DFT results

Calculations on GeSi2O6 in C222 (+0.5% uniaxial strain along [001]) with PBE0 yield a theoretical minimum direct energy gap of 7.444 eV.
Calculations on PbBi5 in P-62m (at 6 GPa) with DFT-PBE (remark: doubtful) yield an electronic density of states near the Fermi level (within about 0.2 eV) of 0.519 states/eV per atom.